Simulation summary

* triclinic Rb2SiSe3 in #2: SG4 directionally averaged hole effective mass (harmonic mean) 1.692 m_e
* rhombohedral ScMg3AlO6 in #160: LDA directionally averaged hole effective mass (harmonic mean) 1.250 m_e
* tetragonal SnCdZn6Se8 in #111: LMBJ directionally averaged hole effective mass (harmonic mean) 0.817 m_e
* rhombohedral Li4Ge4As3P in #160: HSE06 directionally averaged hole effective mass (harmonic mean) 0.353 m_e, highest Gamma-point phonon wavenumber of the calculated cell 334.2 cm⁻¹
* monoclinic BaSr3Sn2Te6 in #8: PBEsol directionally averaged hole effective mass (harmonic mean) 0.464 m_e, polycrystalline shear modulus in the Voigt-Reuss-Hill approximation 21.01 GPa, isotropic Young's modulus in the Voigt–Reuss–Hill (VRH) scheme 53.10 GPa, highest Gamma-point phonon wavenumber of the calculated cell 146.5 cm⁻¹, alloy formation enthalpy from the P-3m1 parent compounds Ba2SnTe3 and Sr2SnTe3 2.608 meV atom⁻¹, Poisson's ratio νH in the Hill approximation 0.264
* rhombohedral CaPS3 in #148: LDA directionally averaged hole effective mass (harmonic mean) 1.188 m_e, polycrystalline shear modulus in the Voigt-Reuss-Hill approximation 16.80 GPa, isotropic Young's modulus in the Voigt–Reuss–Hill (VRH) scheme 42.75 GPa, elastic stiffness coefficient c11 85.34 GPa, elastic stiffness coefficient c12 32.86 GPa, elastic stiffness coefficient c13 13.39 GPa
* tetragonal ScGe2NbO8 in #82: rMS-RPBEl (remark: doubtful) directionally averaged hole effective mass (harmonic mean) 1.575 m_e
* HgCu2SiS2Se2 in Fmm2: mBJ directionally averaged hole effective mass (harmonic mean) 0.524 m_e
* tetragonal K4Li4SeSTe2 in #107: WC (remark: doubtful) directionally averaged hole effective mass (harmonic mean) 0.892 m_e
* ZnHgSi2O6 in R3: PBEsol directionally averaged hole effective mass (harmonic mean) 1.639 m_e, polycrystalline shear modulus in the Voigt-Reuss-Hill approximation 123.4 GPa, isotropic Young's modulus in the Voigt–Reuss–Hill (VRH) scheme 315.4 GPa, elastic stiffness coefficient c11 465.3 GPa, elastic stiffness coefficient c12 177.7 GPa
* rhombohedral Pb2MgSnTe4 in #166: PBEsol directionally averaged hole effective mass (harmonic mean) 0.120 m_e, polycrystalline shear modulus in the Voigt-Reuss-Hill approximation 24.97 GPa, isotropic Young's modulus in the Voigt–Reuss–Hill (VRH) scheme 63.56 GPa, elastic stiffness coefficient c11 77.05 GPa, elastic stiffness coefficient c12 26.60 GPa
* monoclinic Na2Al2P2S in #12: PBEsol (remark: doubtful) directionally averaged hole effective mass (harmonic mean) 0.460 m_e
* Mg2Sb2SeS3I2 in Cm: LDA directionally averaged hole effective mass (harmonic mean) 0.617 m_e, alloy formation enthalpy from the C2/m parent compounds MgSbSe2I and MgSbS2I -1.124 meV atom⁻¹
* monoclinic ScBrI2 in #12: r2SCAN+D3(BJ) (remark: doubtful) directionally averaged hole effective mass (harmonic mean) 0.733 m_e
* rhombohedral ZnSeSC2O6F6 in #146: LDA directionally averaged hole effective mass (harmonic mean) 2.666 m_e
* monoclinic Ge4S2SeTe in #8: TASK directionally averaged hole effective mass (harmonic mean) 0.204 m_e